Calculated properties

Q: What does r²SCAN+rVV10 give for Ra4PoI5 (#71)?
A: The minimum radium–iodine bond distance d_min is 3.52 Å and the minimum radium–polonium bond distance d_min is 3.57 Å.

Task: estimate the r2SCAN result for SnAgCa (#187).
Answer: minimum silver–tin bond distance d_min 2.78 Å, minimum calcium–silver bond distance d_min 3.19 Å and minimum calcium–tin bond distance d_min 3.20 Å

Q: What does r2SCAN give for Mn6Ge2CN (#115)?
A: The minimum manganese–carbon bond distance d_min is 1.96 Å, the minimum manganese–nitrogen bond distance d_min is 1.97 Å and the minimum manganese–germanium bond distance d_min is 2.71 Å.

Q: What does r²SCAN+rVV10 give for NaAuBr4·2H2O (#62)?
A: The minimum oxygen–hydrogen bond distance d_min is 0.97 Å, the minimum sodium–oxygen bond distance d_min is 2.40 Å and the minimum gold–bromine bond distance d_min is 2.44 Å.

Task: estimate the r²SCAN+U result for RbMgUCl6 (P-31c).
Answer: minimum magnesium–chlorine bond distance d_min 2.53 Å, minimum uranium–chlorine bond distance d_min 2.78 Å and minimum rubidium–chlorine bond distance d_min 3.31 Å

Q: What does r2SCAN give for Pt2FeV (#123)?
A: The minimum vanadium–platinum bond distance d_min is 2.68 Å and the nearest-neighbour Fe–Fe distance is 2.71 Å.

Task: estimate the r2SCAN result for MgHf2Rh4Sn (R-3m).
Answer: minimum hafnium–rhodium bond distance d_min 2.72 Å, minimum magnesium–rhodium bond distance d_min 2.75 Å and minimum rhodium–tin bond distance d_min 2.78 Å

Q: What does r2SCAN give for ScTl3F6 (#225)?
A: The minimum scandium–fluorine bond distance d_min is 2.01 Å and the minimum thallium–fluorine bond distance d_min is 2.60 Å.

Q: What does r2SCAN give for AcLa3H8 (#221)?
A: The minimum lanthanum–hydrogen bond distance d_min is 2.46 Å and the minimum actinium–hydrogen bond distance d_min is 2.55 Å.

Q: What does r2SCAN give for Na3InP2O8 (#12)?
A: The minimum phosphorus–oxygen bond distance d_min is 1.51 Å, the minimum indium–oxygen bond distance d_min is 2.14 Å and the minimum sodium–oxygen bond distance d_min is 2.26 Å.

Task: estimate the r2SCAN result for Rb4CdNp3O12 (Im-3m).
Answer: minimum neptunium–oxygen bond distance d_min 1.94 Å, minimum cadmium–oxygen bond distance d_min 2.36 Å and minimum rubidium–oxygen bond distance d_min 3.03 Å

Q: What does r²SCAN+rVV10 give for CsTmCoS3 (Cmcm)?
A: The minimum cobalt–sulfur bond distance d_min is 2.27 Å, the minimum thulium–sulfur bond distance d_min is 2.68 Å and the minimum cesium–sulfur bond distance d_min is 3.49 Å.